First-principles data

At the PET-MAD-S 1.6 (machine-learned potential) level, cadmium selenide (CdSe) in R3m (ε_[1-100] = -2%, uniaxial) shows a lowest Γ-point phonon frequency excluding acoustic modes (imaginary reported as negative) of 22.42 1/cm.
At the r2SCAN level, Co2NiSi3 in C2/m shows a lowest Γ-point phonon frequency excluding acoustic modes (imaginary reported as negative) of 180.4 1/cm.
At the r2SCAN level, IrRuGe4 in P4/mmm shows a lowest Γ-point phonon frequency excluding acoustic modes (imaginary reported as negative) of 80.36 1/cm.
At the PBEsol level, Zn3SSe2 in P31m shows a lowest Γ-point phonon frequency excluding acoustic modes (imaginary reported as negative) of 56.46 1/cm, a κl,avg (300 K) of 13.90 W m-1 K-1, a κL perpendicular to c at room temperature of 14.19 W m-1 K-1, a c-axis phonon thermal conductivity κph at room temperature of 13.32 W m-1 K-1 and an average κL at room temperature (isotopically pure) of 14.43 W m-1 K-1.
According to rVV10, ZrTi2SnS8 in P2/m (+1.5% biaxial strain in the (001) plane) has a lowest Γ-point phonon frequency excluding acoustic modes (imaginary reported as negative) of -113.3 1/cm.
According to HSE06, LiYS2 in I41/amd has a lowest Γ-point phonon frequency excluding acoustic modes (imaginary reported as negative) of 96.80 1/cm.
According to HSE06, LiIn3 in I4/mmm has a lowest Γ-point phonon frequency excluding acoustic modes (imaginary reported as negative) of 60.09 1/cm.
According to r2SCAN, MgSe in P42/mnm (at 3 GPa) has a lowest Γ-point phonon frequency excluding acoustic modes (imaginary reported as negative) of 21.39 1/cm.
According to PBEsol, TiAl2 in P6222 (in the unit cell of TiSi2) has a lowest Γ-point phonon frequency excluding acoustic modes (imaginary reported as negative) of -151.5 1/cm.
At the PBEsol level, BiSb3 in R-3m shows a lowest Γ-point phonon frequency excluding acoustic modes (imaginary reported as negative) of 32.88 1/cm.
According to PBEsol, Pd5Ge in C2/m has a lowest Γ-point phonon frequency excluding acoustic modes (imaginary reported as negative) of 82.78 1/cm.
At the HSE06 level, BaCoPtP2 in I-4m2 (in the unit cell of BaCoNiP2) (remark: doubtful) shows a lowest Γ-point phonon frequency excluding acoustic modes (imaginary reported as negative) of 102.0 1/cm.
According to r2SCAN, Ir4NiSi2 in R-3m ((0001) plane strained biaxially by +4.5%, remaining dimensions unchanged) has a lowest Γ-point phonon frequency excluding acoustic modes (imaginary reported as negative) of 83.15 1/cm.
At the PBEsol level, KCd2InSe2S2 in Fmm2 shows a lowest Γ-point phonon frequency excluding acoustic modes (imaginary reported as negative) of 44.34 1/cm.
According to LDA, MgPtSi in P4/nmm has a lowest Γ-point phonon frequency excluding acoustic modes (imaginary reported as negative) of 32.01 1/cm.
According to r2SCAN, dicobalt boride (Co2B) in C2/m has a lowest Γ-point phonon frequency excluding acoustic modes (imaginary reported as negative) of 183.8 1/cm.
According to SevenNet-0+D3(BJ) (machine-learned potential), Sr2ScNbO6 in R-3 has a lowest Γ-point phonon frequency excluding acoustic modes (imaginary reported as negative) of -33.97 1/cm.
At the r2SCAN level, 3C-silicon carbide in F-43m (under +0.75% shear between [110] and [001]) shows a lowest Γ-point phonon frequency excluding acoustic modes (imaginary reported as negative) of 793.9 1/cm, an average ε∞ of 6.522 and a mean long-wavelength refractive index of 2.554. As measured, unstrained SiC (3C, F-43m) has an electronic permittivity of 6.52 (300 K). As measured, unstrained SiC (beta, F-43m) has a refractive index of 2.66 (at 568 nm).
According to PET-MAD-S 1.6 (machine-learned potential), InGeI2Br in Cm has a lowest Γ-point phonon frequency excluding acoustic modes (imaginary reported as negative) of -60.23 1/cm.
According to SevenNet-0 (machine-learned potential), CrSi2 in I4/mmm has a lowest Γ-point phonon frequency excluding acoustic modes (imaginary reported as negative) of 232.9 1/cm.
At the HSE06 level, NiTi in P21/m (+1.2% shear strain between [100] and [010]) shows a lowest Γ-point phonon frequency excluding acoustic modes (imaginary reported as negative) of 162.2 1/cm.
According to PBEsol, BaAgAuF6 in C2 (+2.25% shear strain between [001] and [010]) has a lowest Γ-point phonon frequency excluding acoustic modes (imaginary reported as negative) of 48.66 1/cm.
According to HSE06, BaPtZnAl2 in I4mm has a lowest Γ-point phonon frequency excluding acoustic modes (imaginary reported as negative) of 75.71 1/cm.
According to PBEsol, TaRh5 in Cmmm has a lowest Γ-point phonon frequency excluding acoustic modes (imaginary reported as negative) of 134.5 1/cm.